| compound | case | method | remark | Bader atomic charge q(O) in the electronic ground state [e] | net Bader charge of the core-ionized oxygen atom, core-hole charge included [e] |
|---|---|---|---|---|---|
| ($\bar{1}$11)-oriented monoclinic HfO$_{2}$ with a hydroxylated surface holding 2.3 terminal OH, 2.3 bridged OH and 2.3 H$_{2}$O per square nanometre | surface O atom (bonded to 2 H and Hf; donating an H bond to O; 0.2 Å below the adsorbate-free surface's top heavy atom) beside intact adsorbed HfCl4, coverage 0.76 per nm² | r2SCAN on r2SCAN+rVV10 geometries | a bond of the surface opens | -1.28 | -0.84 |